According to PBEsol0, Cd₂TeSe (space group P4̄m2) (remark: doubtful: it includes the strain energy of another functional's geometry) has an energy relative to the composition-weighted average of CdTe and CdSe in their F4̄3m forms of 15.28 meV/atom.